Simulation summary

According to transition-state theory with Eckart tunneling on PBE0-D3(BJ)//ωB97X-D3(BJ), gas-phase ligand exchange between BCl3 and BH3 to form BHCl2 and BH2Cl (remark: not checked against measurements; overstated, as the saddle lies below the reactants) has a log10 of the bimolecular rate constant in cm³/(molecule·s) at 100 °C (high-pressure limit) of -11.0, a log10 of the bimolecular rate constant in cm³/(molecule·s) at 200 °C (high-pressure limit) of -11.4, a log10 of the bimolecular rate constant in cm³/(molecule·s) at 300 °C (high-pressure limit) of -11.6 and a log10 of the bimolecular rate constant in cm³/(molecule·s) at 400 °C (high-pressure limit) of -11.7.